LAK on r²SCAN geometries gives an O atom (bonded to 2 In and 1 Ga; 3.20 Å from the defect) at an O vacancy holding one H (charge -1; as H on metal; the missing O was bonded to 2 Ga and 1 Zn; nearest metals Zn at 1.6 Å, Ga at 1.8 Å, Ga at 1.9 Å, Zn at 3.2 Å and In at 3.3 Å) in amorphous InGaZnO4 (remark: such values missed their lab check; a learned potential made the glass; it may ionize in a larger cell; metals trap two of the electrons, and in HSE06 such forms are almost never as stable as charge +1; the sign means little, as η is near 1) a quadrupole coupling C_Q of ¹⁷O of 3.53 MHz.